First-principles data

Q: What does optB88-vdW//r2SCAN+rVV10 give for the reaction N-H* + Hf(NMe2)4 → N-Hf(NMe2)3* + HNMe2 (Hf(NMe2)4 = tetrakis(dimethylamido)hafnium) at a full inhibitor layer of (dimethylamino)trimethylsilane (bound by SiMe3(NMe2) + H* → SiC3H9* + C2H7N; 2.0 per nm²), less one molecule per cell, on OH/NH-covered β-Si3N4(0001), with 6.0 OH nm⁻² and 6.0 NH nm⁻² (1.50 nm² cell) (remark: not checked against measurements; other bonds change too; the slab has a lower form)?
A: The overall reaction energy, separated reactants to separated products is -0.60 eV.

Task: estimate the r²SCAN result for a Zn atom (bonded to 4 O; 3.93 Å from the defect) at an O vacancy holding one H (charge -1; as H on metal; the missing O was bonded to 2 Ga and 1 Zn; nearest metals Ga at 1.7 Å, Zn at 1.8 Å, Ga at 2.5 Å, Zn at 3.1 Å and Zn at 3.3 Å) in a-Ga-Zn-O (cation ratio Ga:Zn = 1:5) (remark: not checked against measurements; a learned potential made the glass; metals trap two of the electrons, and in HSE06 such forms are almost never as stable as charge +1; without the cell's charged background, about 0.2 eV higher per unit of positive charge; with the core hole its sign may differ).
Answer: initial-state chemical shift of the Zn 1s binding energy from its mean in the defect-free film -0.28 eV and initial-state Zn 1s core-level binding energy shift relative to the same atom in the defect-free structure 0.01 eV

Task: estimate the ωB97M-V/SMD//B3LYP-D4 result for the fourth transition state in the aqueous cleavage of the Ge-O bond of Ge(OH)3-OSi(OH)3 (a cluster model of SiGe's oxide) by water (3 further explicit waters, in pure water, associative path; at this point: Ge-O breaks) (remark: the vibrations don't confirm a saddle).
Answer: Wiberg bond index (WBI) for the Ge-O bond to the departing group 0.13, charge of the central Ge in Knizia's intrinsic atomic orbital scheme 1.78 e and charge of the departing O atom in the intrinsic atomic orbital basis -0.90 e

Q: What does r2SCAN+rVV10 give for initially clean m-HfO2(001) with 5.7 HBr/nm² adsorbed (rearranged structure) (1.05 nm² cell) (remark: a rebuilt layer, which a real surface needn't reach)?
A: The Q_Bader (mean) of added H bound to 1 O is 0.62 e and the d(H-O), mean for added H bonded to 1 O is 0.970 angstrom.

Task: estimate the PBEsol + Boltzmann transport with a constant mean free path result for LuCu4Al8 (I4/mmm, No. 139) (r2SCAN structure) (remark: not checked against measurements).
Answer: three-axis-averaged transverse orbital Δρ/ρ(0) at Bℓ = 100 T nm (ℓ the mean free path) 4.1 %, three-axis-averaged transverse orbital Δρ/ρ(0) at Bℓ = 1000 T nm (ℓ the mean free path) 89 %, longitudinal orbital MR (three-axis average, field × mean free path = 100 T nm) 2.1 % and longitudinal orbital MR (three-axis average, field × mean free path = 1000 T nm) 30 %

Q: What does ωB97M-V//ωB97X-D3(BJ) give for the gas-phase dissociative ionization e⁻ + Ir(hfac)(C2H4)2 → Ir(hfac)(C2H4)⁺ + C2H4 + 2 e⁻ (hfac: hexafluoroacetylacetonato) (remark: not checked against measurements)?
A: The reaction threshold energy from thermochemistry at 0 K is 9.98 eV.

Task: estimate the RPBE//rev-vdW-DF2 result for loss of one H atom from adsorbed SiHCH3 to the surface, forming SiCH3* and H*, on Si-terminated TaSi2(10-12) (remark: not checked against measurements; the surface itself rearranges).
Answer: reaction energy at infinite separation of the adsorbed species -0.17 eV

Task: estimate the GGA-PBEsol result for layer-doped antipolar Pbca HfO2 (12.5% Si on a cation basis, filling in turn neighboring cation planes whose normal is the polar phase's b axis) (stress-free, Hf28Si4O64 cell) (remark: not checked against measurements).
Answer: calculated bandgap energy (counting any defect levels) 3.6 eV

Task: estimate the GGA-PBEsol result for monoclinic (P21/c) Hf0.5Zr0.5O2 with Al on 6.25% of the cation sites and compensating vacancies on 1.56% of the O sites (clamped to the polar phase's (001) plane at -3% biaxial strain, in its own lowest orientation, one quasi-random Hf15Zr15Al2O63 cell) (remark: not checked against measurements).
Answer: energy relative to the polar o-phase (Pca2_1) film -42.1 meV per formula unit

Task: estimate the HSE result for Ge replacing Zn, plus added H, near the interface of an amorphous Al2O3 layer on amorphous InGaZn4O7 (2.3 Å into the amorphous InGaZn4O7 from interface 1) (remark: one site in one model; a metastable level; includes a wider rearrangement of the stack; this method missed its lab check).
Answer: +2/+1 CTL referenced to the VBM of amorphous InGaZn4O7 1.35 eV

Q: What does rev-vdW-DF2//r2SCAN+rVV10 give for the reaction Ga* + 3 F* + Ga(NMe2)3(g) → Ga vacancy + GaF2(NMe2)(g) + GaF(NMe2)2(g) at a top Ga atom (originally bonded to 3 F and 2 O) on fluorinated β-Ga2O3(010), with 11.6 F per nm² (1.37 nm² cell) (remark: r2SCAN+rVV10 missed its lab check on which materials etch; the surface is metastable, as it has a lower form)?
A: The overall reaction energy, normalised to the number of atoms removed is 3.48 eV.

Q: What does PBEsol ΔSCF on r2SCAN+rVV10 geometries give for a C atom (in C6H5CoO; bonded to H, 2 C and Co; one of 5 alike) of reacted CoCp(CO)2 (split into C6H5CoO (on W) and CO (on W)) on bare W(110) (coverage 0.88 per nm²) (remark: not checked against measurements; other products may be lower)?
A: The core-level C 1s binding-energy shift (relative to C bonded to H, 2 C and Co in gaseous CoCp(CO)2, after adding the adsorbate-free surface's work function) is -1.46 eV.

Task: estimate the RPBE//rev-vdW-DF2 result for the bond-breaking step that turns adsorbed CH2C into adsorbed CHC plus hydrogen adatom on Co/Si-terminated CoSi(100) (remark: not checked against measurements).
Answer: reaction energy at infinite separation of the adsorbed species 0.52 eV

Task: estimate the PBEsol on HSE06 geometries result for a Fe(Zr) center in monoclinic ZrO2 (charge -1, spin 5/2, about C1 symmetry, nucleus: O with 3 Zr at 2.12 to 2.20 Å and 1 Fe at 2.34 Å, 2.34 Å from the atom with the most spin).
Answer: a_iso(¹⁷O) -6.67 MHz, b(¹⁷O) in A∥ = a + 2b -1.78 MHz, oxygen-17 quadrupole coupling constant (QCC) -1.25 MHz and net spin within the atom's Voronoi cell 0.052 electrons

Task: estimate the rev-vdW-DF2 result for adsorbed CH3CC on Si-terminated NiSi2(111) (remark: this method missed its lab check).
Answer: formation energy w.r.t. CH4(g) + H2(g) 4.06 eV

Task: estimate the r²SCAN result for an O atom (bonded to 2 In, 1 Ga and 1 Zn; 3.37 Å from the defect) at an O vacancy holding two H (charge 0; as two H on metals; the missing O was bonded to 1 In, 1 Ga and 1 Zn; nearest metals Ga at 2.2 Å, Zn at 2.2 Å, In at 2.3 Å, Zn at 3.3 Å and Zn at 3.5 Å) in amorphous In-Ga-Zn-O (In:Ga:Zn = 1:3:6) (remark: not checked against measurements; a learned potential made the glass; with the core hole its sign may differ).
Answer: initial-state chemical shift of the O 1s binding energy from its mean in the defect-free film 0.17 eV and initial-state O 1s core-level binding energy shift relative to the same atom in the defect-free structure 0.12 eV